Simulation summary

compound	space group	case	functional	remark	result
ferroelectric orthorhombic hafnium dioxide	-	zirconium substituting for hafnium neighboring zirconium substituting for hafnium (Zr<sub>Hf</sub>–Zr<sub>Hf</sub>), charge -1, spin 1/2, about C1 symmetry, nucleus: Zr with 7 O at 2.08 to 2.40 Å, part of the defect, 3.23 Å from the atom with the most spin	HSE06	not checked against measurements; the electron may be partly the host's own	e²qQ/h (⁹¹Zr) -16.1 MHz; η<sub>Q</sub> 0.78
Si<sub>2</sub>Cl<sub>6</sub>* → 2SiCl<sub>3</sub>* step on Si-terminated TaSi<sub>2</sub>(10-12) + 6.5 Br/nm²	-	periodic surface cell of 1.53 square nanometres	harmonic transition-state theory on r²SCAN+rVV10//rev-vdW-DF2	the same calculation in rev-vdW-DF2 missed its lab check on clean surfaces' barriers; the surface itself rearranges; the layer rearranges into a higher form than its reference, and a lower one may exist; may be too fast, as any rise to the separated fragments isn't counted; further bonds break past the saddle	log10 of the forward rate coefficient in s⁻¹ at 200 °C -26.4; log10 of the forward rate coefficient in s⁻¹ at 300 °C -19.5; log10 of the forward rate coefficient in s⁻¹ at 400 °C -14.7; log10(reaction probability per collision from the gas) at 300 °C, site blocking by the layer ignored -32.8
monoclinic zirconium oxide	P2<sub>1</sub>/c	manganese substituting for zirconium (Mn<sub>Zr</sub>), charge 0, spin 3/2, about C1 symmetry, nucleus: Mn with 6 O at 1.84 to 2.16 Å, part of the defect and with the most spin	PBEsol on HSE06 geometries	not checked against measurements	manganese-55 quadrupolar coupling constant -15.7 MHz
aqueous reaction in which H<sub>2</sub>O<sub>2</sub> combined with HF oxidizes the silicon–silicon bond of Si(SiH<sub>3</sub>)<sub>3</sub>-SiH<sub>3</sub> (a molecular model of silicon)	-	stepwise oxidation by 1 molar preassociated etchant with 3 added explicit waters	LC-ωPBE-D3(BJ)/SMD//B3LYP-D4	this method missed its lab check	ΔG‡ at 25 °C (maximum rise in G from the reactants or any prior minimum) 149.3 kJ/mol; lg(k/s⁻¹) per bond from Eyring theory at 25 °C and c(preassociated etchant) = 1 mol/L -13.4